DFT results

According to r²SCAN, SrTa2O6 (P4/mmm) (+2% biaxial strain in the (001) plane) has a computed Eg^dir of 3.198 eV. In the lab, unstrained SrTa2O6 (orthorhombic, Pnma) shows a band gap of 4.4 eV. According to HSE, LaLuV₂O₈ (I4̄m2, #119) (-2.4% biaxial strain in the (100) plane) has a computed Eg^dir of 4.592 eV. According to r2SCAN+D3(BJ), CI₄ (I4̄2m, #121) (+0.8% uniaxial strain along [110]) has a computed Eg^dir of 1.073 eV. At the HSE level, PbCd2Se2Te (P3m1) shows a computed Eg^dir of 1.134 eV. At the HSE level, PdSiS (Pca2₁, #29) shows a computed Eg^dir of 1.268 eV. At the evGW0@r2SCAN level, MgGa2O4 (Pnma) shows a computed Eg^dir of 5.606 eV. At the B1WC level, InGeP (P3m1, #156) (-0.75% biaxial strain in the (0001) plane) shows a computed Eg^dir of 0.874 eV. According to HSE, SnSeO (P3₁, #144) (+1% biaxial strain in the (0001) plane) has a computed Eg^dir of 2.336 eV. According to GFN1-xTB (tight binding), marshite (CuI) has a computed Eg^dir of 2.678 eV. As measured, it has a band gap of 3.1 eV (zincblende). According to HSE, Sr₃Ga₂As₄ (C2/c, #15) (-1.6% biaxial strain in the (100) plane) has a computed Eg^dir of 1.492 eV, an E(ε) − E(0) of 5.119 meV per atom and a direction-averaged in-plane stress σip (positive for tension) of -1.720 GPa. According to revM06, LaGeTe₃ (P3̄1m, #162) (on the lattice of LaSiTe3) has a computed Eg^dir of 2.954 eV. At the HSE level, Na₂I₃BrF₂ (I4mm, #107) shows a computed Eg^dir of 1.948 eV.